Computed values

- rutile-type VF2, O_{F}, 1-in-16 doping, with +0.5% equibiaxial strain parallel to (001): PW91 (remark: doubtful: it includes the strain energy of another functional's geometry) substitution energy E_sub -0.3 eV
- face-centered cubic Al, Zn_{Al}, 1 of 27 replaced: r²SCAN (remark: doubtful) substitution energy E_sub 0.0 eV
- Pt2Al3 [No. 164], In_{Al} (11-fold site), 1 of 18 replaced: PBEsol substitution energy E_sub 1.0 eV
- antifluorite Be2B, Ni_{Be}, 1 of 32 replaced: PBE (remark: doubtful) substitution energy E_sub -0.3 eV
- KIn4 [No. 139], Hf_{K}, 1 of 5 replaced: PBE substitution energy E_sub 2.2 eV
- LaLuTa2O8 [No. 5], Hf_{Ta} (site 1 of 2), 1 of 4 replaced: r²SCAN (remark: doubtful: it includes the strain energy of another functional's geometry) substitution energy E_sub 1.0 eV
- tetragonal rutile SnO2, N_{O}, 1 of 16 replaced: PBEsol substitution energy E_sub 4.5 eV
- PbGe7 [No. 25], As_{Ge} (site 4 of 5), 1 of 28 replaced: LDA (remark: doubtful: it includes the strain energy of another functional's geometry) substitution energy E_sub 0.3 eV
- rock-salt HfN, O_{N}, 1 of 16 replaced: MACE-MPA-0 (machine-learned potential) substitution energy E_sub -1.2 eV
- KCaCO3F [P-6m2], rubidium substitutional on potassium, site fraction 1/4: PBE substitution energy E_sub 0.2 eV
- ordered In0.5Ga0.25Al0.25Sb [No. 156], Zn_{In} (site 1 of 2), at a (0001) biaxial strain of -2.4% (ordered structure's axes), site fraction 1/8: PET-OMAD-S (machine-learned potential) substitution energy E_sub 0.1 eV
- LiMg7 [No. 187], Ag_{Mg} (site 1 of 4), 1 of 28 replaced: PET-OMat-S (machine-learned potential) substitution energy E_sub -0.3 eV
- HfAl3 [No. 12], Si_{Al} (site 1 of 3), 1 of 24 replaced: LDA (remark: doubtful: it includes the strain energy of another functional's geometry) substitution energy E_sub 0.0 eV
- Cd2TiSnO6 [No. 146], In_{Cd} (site 1 of 2), 1 of 8 replaced: LDA (remark: doubtful: it includes the strain energy of another functional's geometry) substitution energy E_sub -0.1 eV
- BeF2 [No. 180], Ga_{Be}, 1 of 9 replaced: PBE (remark: doubtful: it includes the strain energy of another functional's geometry) substitution energy E_sub 4.6 eV
- ScAlCl6 [No. 148], Ti_{Al}, 1 of 4 replaced: PW91 (remark: doubtful: it includes the strain energy of another functional's geometry) substitution energy E_sub -0.5 eV